compound & symmetry & theory & ⟨V$_{Bader}$⟩(Y) [Å^3] & ⟨V$_{Bader}$⟩(Zn) [Å^3] & ⟨V$_{Bader}$⟩(Ge) [Å^3] \\
\hline
orthorhombic Zn$_4$Y$_3$Ge$_4$ & Immm & r2SCAN & 16.6 & 16.9 & 23.5 \\